- GeH3BCl5NSi (space group P21/m), at 1 GPa: evGW@r2SCAN calculated band gap 8.26 eV
- Ta3ZrC3Si (space group R3m): LDA calculated band gap 0.00 eV